Simulation summary

* bare Cu2O(111), ordered monolayer of the phosphonic acid C11H26NO3P (R-PO(OH)2 → RPO3H* + H*, R = 11-aminoundecyl, H* on a surface anion): rev-vdW-DF2 (remark: not checked against measurements; a non-stoichiometric surface may be more stable; a small difference, which magnifies errors; at one density or more, not every molecule is bonded to the surface; at one density or more, protons moved, so the layer isn't quite the equation's product; at one density or more, includes a rearrangement of the surface) differential reaction energy per molecule from 3.23 to 4.84 molecules/nm² (negative = favorable) -2.5 eV
* a-SiO₂ (4.1 Si-CH₃/nm²), C atom (bonded to 3 H and Al; one of 3 alike) of intact adsorbed AlMe3, adsorbate coverage of 0.69 per nm²: r2SCAN ΔSCF on r2SCAN+rVV10 geometries (remark: its lab check passed, but had no case like this; one small patch, and a learned potential made the glass; at best metastable, as a reacted form is lower) C 1s binding energy (referenced to the vacuum level of the adsorbate-free surface, calibrated to one measured line) 287.61 eV
* the gas-phase dissociative electron attachment e⁻ + ZrF2(OH) → ZrF(OH)⁻ + F: r2SCAN-D4//ωB97X-D3(BJ) (remark: not checked against measurements) 0 K thermochemical threshold energy 6.27 eV
* clean (110) facet of W, MoCl5 adsorbed on a full inhibitor layer of butylamine (bound by BuNH2 → C4H10N* + ½ H2; 6.1 per nm²), less one molecule per cell,, 1.48 nm² surface unit cell: r2SCAN+rVV10 (remark: not checked against measurements; it binds more strongly between the inhibitors; the adsorbed precursor is ionized, so this holds only at about one per cell) adsorption energy of the intact molecule, negative when bound -1.86 eV
* non-crystalline Ga₂O₃, O atom (bonded to 3 Ga; 3.69 Å from the defect) (the higher in shift of 2 such) at interstitial H (charge -1; as H on metal; nearest metals Ga at 1.5 Å, Ga at 2.9 Å, Ga at 2.9 Å, Ga at 3.0 Å and Ga at 3.3 Å): r²SCAN (remark: not checked against measurements; a learned potential made the glass; usually not the lowest form at this charge; without the cell's charged background, about 0.2 eV higher per unit of positive charge; with the core hole its sign may differ) O 1s binding energy shift without final-state effects, relative to the O average in the defect-free film 0.03 eV, initial-state ΔBE(O 1s) vs. the same atom without the defect 0.03 eV
* gas-phase ion-pair formation e⁻ + HfCl3(OtBu) → HfCl2(OtBu)⁺ + Cl⁻ + e⁻: B2GP-PLYP-D3(BJ)//ωB97X-D3(BJ) (remark: not checked against measurements) 0 K thermochemical threshold energy 8.71 eV
* atomic O on the (101̄0) surface of GaN whose topmost Ga and N atoms each carry one OH and one H, respectively, 1.01 adsorbates per nm²: rev-vdW-DF2//r2SCAN+rVV10 (remark: not checked against measurements; a bond of the surface opens) adsorption energy, negative when adsorption is favourable -2.55 eV, ΔE_ads relative to ½ O₂(g) 0.53 eV
* the gas-phase reaction SbF3 + H2O → SbF2(OH) + HF: PBE0-D3(BJ) size of the imaginary frequency along the reaction coordinate at the transition state 534 cm⁻¹, O···H separation in the TS structure for the bond undergoing scission 1.138 Å, Sb···F separation in the TS structure for the bond undergoing scission 2.256 Å, r‡(F···H), forming 1.220 Å, r‡(Sb···O), forming 2.090 Å
* bixbyite In₂O₃, complex formed by In-site Ge and O-site N, charge +1, spin 1/2, on the In site with 6 O at a mean 2.18 Å, about C1 symmetry, nucleus: O with 4 In at 2.14 to 2.23 Å, 2.85 Å from the atom with the most spin: r2SCAN on HSE06 geometries (remark: this charge is never the stable one; in a test radical the isotropic part was over 25% off the all-electron value) isotropic hyperfine parameter a for ¹⁷O -11.8 MHz, ¹⁷O dipolar hyperfine coupling T (A∥ = a_iso + 2T) -8.05 MHz
* anatase TiO₂ (I4₁/amd), Na interstitial, in the energetically most favorable arrangement on its migration route: r²SCAN (remark: not checked against measurements) lowest principal value of the defect elastic dipole, q = +1, Fermi energy at the valence-band maximum (expansion positive) 5.5 eV, P2 (principal elastic dipole components ordered P1 ≤ P2 ≤ P3, positive = expansive), q = +1, EF = E_VBM 7.1 eV, elastic dipole tensor, max. principal value (q = +1, EF at VBM, > 0 for expansion) 17.4 eV
* the gas-phase dissociative ionization e⁻ + SiF(OMe) → Si(OMe) + F⁺ + 2 e⁻: ωB97M-V//ωB97X-D3(BJ) (remark: not checked against measurements) 0 K thermochemical threshold energy 24.02 eV
* hydroxylated monoclinic HfO2(-111), with 2.3 terminal OH and 2.3 bridging OH per nm², C atom (in C9H21O3Ti; bonded to 3 H and C; one of 6 alike) of the adsorbed product of the step O-H* + Ti(OiPr)4 → O-Ti(OiPr)3* + iPrOH, coverage 0.76 per nm²: HSE06 ΔSCF on r2SCAN+rVV10 geometries (remark: its lab check passed, but had no case like this; the product may have lower forms) C 1s binding energy (referenced to the vacuum level of the adsorbate-free surface, calibrated to one measured line) 289.83 eV
* polar Pca2₁ phase of HfO₂ with 3.12 cat.% Ba and compensating vacancies on 1.56% of O sites, one Hf₃₁BaO₆₃ quasi-random supercell as a single-domain (001) film, equibiaxial strain of -3%, Voigt axes set with 1 on the long axis and 3 on the polarization vector counted from the fluorite structure: r2SCAN+rVV10 (remark: not checked against measurements; functionals disagree widely) piezoelectric modulus e33 -0.60 C/m2
* single Ni adatom on Ru(0001), with a quarter layer of O in hcp hollows (2×2), unreacted adsorbed state: r2SCAN+rVV10 (remark: this method missed its lab check; the slab's magnetism may be an artefact) −E_ads, relative to the free atom (positive for stable adsorption) 3.46 eV
* clean Si(001)-2×1, band of the Si-N stretch of NH2 bonded to Si (mixed with the motion of the slab's own bonds; one mode per cell) at the reacting site after the step NH3(g) → NH2* + H* (at the two atoms of one dimer (bare Si and bare Si)), 2.4 nm² cell: rev-vdW-DF2 (remark: not checked against measurements; the product may have lower forms) per-cell infrared absorption intensity for light polarized normal to the surface 13 km/mol
* 2H-WS₂:As (P63/mmc, 6.25% S-site substitution, [As] = 2.3×10²¹ cm⁻³), layered bulk, neutral dopants in a periodic supercell, undoped r2SCAN+rVV10 lattice parameters, without SOC: r2SCAN on r2SCAN+rVV10 geometries (remark: not checked against measurements) shift of the valence band maximum on doping, referenced to the host atomic cores 0.203 eV, band-unfolding weight of the VBM state 93 %, atom-projected weight of As at the valence band edge EV 6.0 %, doping-induced conduction band edge shift (aligned at the host cores) 0.051 eV, spectral weight PKm(k) of the conduction band edge state 94 %, As-projected weight of the conduction-band edge 0.8 %